Simulation summary

At the r2SCAN+rVV10 level, the etch step (*Ge)2(*GeH)Ge(CH3) + HCl(g) → (*Ge)2GeCl(CH3) + *GeH2 (HCl breaking the Ge-Ge dimer bond) on H-Ge(100) surface (2×1, 1 H on each dimer atom) (1.28 nm² cell) shows a zero-point correction to the activation barrier (from the adsorbed state) of -0.07 eV, a zero-point correction to the transition-state energy (relative to the separated reactants) of -0.04 eV, a zero-point correction to the adsorption energy before reaction of 0.02 eV and a zero-point correction to the reaction energy (from the separated reactants to the product) of 0.06 eV.
According to r2SCAN+rVV10, the reaction O-Zr(NEtMe)3* + O3 → O-Zr(NEtMe)2(NMeCHMe-OOOH)* (oxidant's insertion; following O-H* + Zr(NEtMe)4 → O-Zr(NEtMe)3* + HNEtMe; the grafted Zr is bonded to one O and one OH of the surface) on α-cristobalite SiO2(101) with single silanols (one OH per surface Si) at 4.9 per nm² (1.63 nm² cell) (remark: an electron probably moves on adsorption; its electronic state is in doubt; the surface has already gained unpaired spins) has a zero-point correction to the activation barrier (from the adsorbed state) of -0.13 eV and a zero-point correction to the adsorption energy before reaction of 0.06 eV.